the product complex of the gas-phase ligand exchange Co(tmeda)Cl2 + AlH3 → CoH(tmeda)Cl + AlH2Cl (quartet; tmeda: tetramethylethylenediamine) was studied in ωB97X-D3(BJ), where its scissile Co–Cl bond distance equals 3.93 Å, its Mayer bond index of the Co-Cl bond that the reaction cleaves equals 0.00, its scissile Al–H bond distance equals 1.70 Å, its Mayer bond index of the Al-H bond that the reaction cleaves equals 0.55, its r(Co–H) for the bond made in the reaction equals 1.75 Å and its Co-H Mayer bond order (bond formed by the reaction) equals 0.41.